r2SCAN with HSE06 band edges predicts that the Se_{i} defect in cubic MgZn7Se8 (F-43m) (in the growth that favours it most) has a formation energy with Fermi level at valence band top (charge +2) of 1.60 eV, a formation energy with Fermi level at valence band top (charge +1) of 1.87 eV, a formation energy with Fermi level at valence band top (charge 0) of 2.23 eV, a formation energy with Fermi level at valence band top (charge -1) of 5.68 eV and a formation energy with Fermi level at valence band top (charge -2) of 7.74 eV.